compound	space group	system	method	remark	result
potassium silver selenide (KAgSe)	P4/nmm, No. 129	+5.4% shear strain between [001] and [110]	HSE06	-	lowest q = 0 optical phonon frequency ν_opt (minus sign if imaginary) 50.18 cm⁻¹
barium nickel germanide (Ba2NiGe)	R3m, No. 160	-	PBEsol	-	compression modulus 16 GPa
indium gallium aluminum arsenide (In3GaAlAs5)	R3m, No. 160	-	HSE06	-	computed direct band gap 0.659 eV
rubidium potassium thallium bromide (RbK2TlBr4)	P2/m, No. 10	+1.2% biaxial strain in the (001) plane	RS-DDH+SOC	-	computed direct band gap 5.767 eV
Zn2SeTe	Pmc21	-	PBEsol	-	electron effective mass m* 0.09 m₀
corundum-type dimanganese trioxide	-	-	PBEsol+DMFT	-	largest persistent d-electron local moment in the paramagnet 3.872 μB; largest instantaneous d-electron local moment 3.997 μB
Ba2Sr3Pd intermetallic	Immm, No. 71	-	PET-OMAD-S (machine-learned potential)	-	Voigt–Reuss–Hill shear modulus 8.65 GPa; Young's modulus E in the Hill approximation 21.09 GPa; Hill-averaged Poisson ratio 0.219; longitudinal wave velocity of the polycrystalline aggregate 2.528 km s⁻¹; aggregate shear-wave velocity VS 1.516 km s⁻¹; Debye temperature from elastic constants 138.0 K
CKNO	R3m, No. 160	-	LAK	-	computed direct band gap 4.723 eV
PtS3Se3Sn2	Cm, No. 8	+1% biaxial strain in the (001) plane	r2SCAN+rVV10	without LO-TO splitting	ω_max(Γ) 325 cm⁻¹
calcium magnesium germanide (CaMgGe)	F-43m, No. 216	-	PBEsol+D3	-	Voigt–Reuss–Hill shear modulus 31.63 GPa; Young's modulus E in the Hill approximation 77.17 GPa; elastic tensor component C11 100.6 GPa; elastic tensor component C12 18.58 GPa; elastic tensor component C44 26.57 GPa
Be3Se2Te3Zn2	R3m, No. 160	-	r2SCAN	-	lowest q = 0 optical phonon frequency ν_opt (minus sign if imaginary) 40.17 cm⁻¹
chalcopyrite AgFeSe2	-	-	HSE06	-	average volume per atom 24.6 Å^3/atom
Br2Cs2I4MnSr	I4/mmm, No. 139	-	HSEsol	-	computed energy gap 4.14 eV
gallium silicide (GaSi5)	P-3m1, No. 164	-	HSE12	-	density of states within about 0.2 eV of the Fermi energy 0.366 states/eV per atom
chromium aluminum hydride (CrAlH6)	R-3, No. 148	-	PBEsol	-	a-axis length 4.274 Å; c 11.71 Å; ρ_calc 2.287 g cm⁻³; average nearest-neighbor distance ⟨dNN⟩ 1.708 Å
AsGa2In2N3	Cm, No. 8	-	HSE06	-	E_f 0.00 eV per atom
GeLi2PbSe4	I-42m, No. 121	-	PBEsol	-	elastic tensor component C33 46.76 GPa; elastic tensor component C44 18.35 GPa; Hill-averaged Poisson ratio 0.308; longitudinal wave velocity of the polycrystalline aggregate 3.398 km s⁻¹; aggregate shear-wave velocity VS 1.789 km s⁻¹; Debye temperature from elastic constants 209.0 K
Mo4AlGeC2	P-6m2	-	PBEsol	-	density of states within about 0.2 eV of the Fermi energy 0.560 states/eV per atom; Voigt–Reuss–Hill shear modulus 107.3 GPa; Young's modulus E in the Hill approximation 275.6 GPa; elastic tensor component C11 328.2 GPa; elastic tensor component C12 111.7 GPa; elastic tensor component C13 173.0 GPa
molybdenum tungsten nitride (MoW3N2)	Pmm2, No. 25	-	SevenNet-0 (machine-learned potential)	-	E_f -0.21 eV per atom
Cs4AuCuAs2	C2/m	at 4 GPa	PBEsol+D3	-	average volume per atom 28.3 Å^3/atom
scandium nickel boride (ScNi3B2)	P6/mmm, No. 191	-	LDA	-	computed energy gap 0.00 eV
ZnMnSn intermetallic	P4/nmm, No. 129	on the lattice of MgMnSn	PBEsol	without LO-TO splitting	ω_max(Γ) 192 cm⁻¹
titanium molybdenum silicide (Ti3MoSi2)	P-3m1, No. 164	on the lattice of Ti3MoAl2	SCAN+rVV10	-	density of states within about 0.2 eV of the Fermi energy 0.732 states/eV per atom
CHf3N3Ti	Pmm2, No. 25	-	HSE06	-	computed energy gap 0.00 eV
Cd2Hg2SeTe3	Amm2, No. 38	-	PET-OMat-S (machine-learned potential)	-	lowest q = 0 optical phonon frequency ν_opt (minus sign if imaginary) 18.77 cm⁻¹; isotropic average of the lattice thermal conductivity tensor at 300 K 1.017 W/m·K; isotopically pure lattice thermal conductivity κ_pure at 300 K, averaged over x, y and z 1.020 W/m·K
SrSn2Se3	Immm	-	optB86b-vdW	-	average volume per atom 28.5 Å^3/atom
rubidium calcium thorium telluride (Rb2CaThTe4)	P2/m, No. 10	-	PBEsol	-	compression modulus 27 GPa
AlPSSe3	P1	-	r2SCANh	-	computed energy gap 2.49 eV
TiIr7 intermetallic	Fm-3m, No. 225	+1% biaxial strain in the (001) plane	r2SCAN+SOC	-	average volume per atom 14.4 Å^3/atom
gold silicide (Au2Si)	Cmcm, No. 63	-	PBEsol	-	average volume per atom 18.8 Å^3/atom
ScNi2Si2	I4/mmm	-	PBEsol	without LO-TO splitting	ω_max(Γ) 475 cm⁻¹
As2Se3 (arsenic(III) selenide)	C2/m, No. 12	-1.5% uniaxial strain along [100]	r2SCAN+D3(BJ)	-	lowest q = 0 optical phonon frequency ν_opt (minus sign if imaginary) 46.13 cm⁻¹